When Be7SiN6 (space group P42/nnm, #134) is calculated with r2SCAN, the formation energy per atom is -1.1 eV atom⁻¹. We ran HSE06 on CuAuInGaTe4 (space group I-4) and found that its atomic volume is 30 Å³ per atom. When Mo3Fe2GaN (space group Fd-3m, #227) is calculated with r2SCAN, the atomic volume is 12 Å³ per atom. When the (11-23) surface of KAl3SnP4 (space group R3m) is calculated with r²SCAN+rVV10 (remark: may be polar), the surface energy γ is 1.1 J m⁻². We ran r2SCAN on Ga2AlO4 (space group C2/m, #12) and found that its rigidity modulus is 59 GPa and its Young's modulus (Y) is 149 GPa. When Cs2HfO3 (space group Cmcm) is calculated with r2SCAN, the formation energy per atom is -2.7 eV atom⁻¹. We ran r2SCAN on ZnPbP8 (space group Cmcm, #63) and found that its atomic volume is 27 Å³ per atom. We ran HSE06 on PbCO3 (space group P3221) and found that its calculated E_g (direct) is 4.97 eV. Experimentally, PbCO3 (Pnma) has a band gap of 4.4 eV. When the (11-26) surface of GeSe2 (space group R-3m) is calculated with r²SCAN+rVV10, the surface energy γ is 0.2 J m⁻². We ran DD-r²SCANH on Sc6Ti2O13 (space group Amm2, #38) and found that its calculated energy gap is 6.1 eV. When wurtzite BeTe (space group P63mc) is calculated with r2SCAN, the mass density is 5.01 g/cm^3, the decomposition energy ΔE_d (compound minus competing phases) is 6 meV/atom and the cohesion energy is 3.49 eV atom⁻¹. In the lab, BeTe (F-43m) shows a density of 5.09 g/cm³ and a cohesive energy of 661 kJ/mol (heats of formation). When a (0001) slab of AgGe2SbTe4 (space group R-3m, #166) is calculated with r2SCAN, the surface energy γ is 0.2 J m⁻². When K2NaSbSeS3 (space group P21, #4) is calculated with r²SCAN+rVV10 (remark: without LO-TO splitting), the highest Γ-point phonon frequency is 377 cm⁻¹. We ran r2SCAN on SeS (space group P3121) and found that its mass density is 3.25 g/cm^3 and its cohesion energy is 2.69 eV atom⁻¹. In experiments on SeS (phase not stated), the density is 3.056 g/cm³ (273 K). When ZrN (space group P63/mmc) (spin-orbit: if heavy) is calculated with phonons alone in r²SCAN, at 300 K, the intrinsic (phonon-limited) resistivity ρ_e-ph at room temperature (r²SCAN plus SOC correction, if any) is 30.76 micro-ohm cm and the electron mean free path λ at room temperature (r2SCAN, with any SOC correction) is 17.4 nm. When ordered AuIn0.5Ga0.5Te2 (space group I222, #23) (temperature: 300) is calculated with r²SCAN+rVV10, the lattice thermal conductivity along the c axis at room temperature (BTE, r2SCAN) is 1.49 W/m-K.